{"compound": "La on Al's site with added H near the interface of amorphous Al2O3 on amorphous InGaZnO4", "system": "1.1 Å into the amorphous Al2O3 from interface 1", "method": "r²SCAN", "remark": "one site in one model; shallow levels aren't counted; includes a wider rearrangement of the stack", "equilibrium charge state over the entire bandgap of amorphous InGaZnO4 [e]": 1}
{"compound": "near-interface Sn_Ga in an a-HfO2/a-InGaZnO4 stack", "system": "1.2 Å into the amorphous InGaZnO4 from interface 1", "method": "HSE06", "remark": "one site in one model; shallow levels aren't counted; includes a wider rearrangement of the stack", "equilibrium charge state over the entire bandgap of amorphous InGaZnO4 [e]": 1}
{"compound": "near-interface Si_Ga in an a-SiO2/a-InGaZnO4 stack", "system": "0.7 Å into the amorphous InGaZnO4 from interface 2, at a site bonded to 4 O", "method": "HISS", "remark": "one site in one model; shallow levels aren't counted", "equilibrium charge state over the entire bandgap of amorphous InGaZnO4 [e]": 1}